First-principles data

When Zr₆Sr₅BaO₁₈ (P-6m2) is calculated with rigid-ion Morse (force field) (remark: doubtful: the cell and its end members may not have kept one structure), the E_mix (ref. BaZrO₃ and SrZrO₃, both P63/mmc) is 0.512 meV per atom.